formula; case; method; remark; energy of the transition state relative to the gas-phase reactant [eV]
the reaction Ru(dmbd)(CO)3* → Ru(CO)3* + dmbd* on Ru(0001) precovered with 1.3 dmbd per nm²; 1.59 nm² cell, dmbd: 2,3-dimethylbutadiene; optB88-vdW//rev-vdW-DF2; "the same calculation in rev-vdW-DF2 missed its lab check on clean surfaces' barriers; a lower path may have been missed; only an estimate, as no saddle converged"; -2.60
loss of one O atom from adsorbed MoO2F2 to the Mo(110) surface, leaving MoOF2* and O*, at a boron precoverage of 23.2 atoms per nm²; in-plane cell area 1.12 nm²; RPBE//rev-vdW-DF2; -; -0.09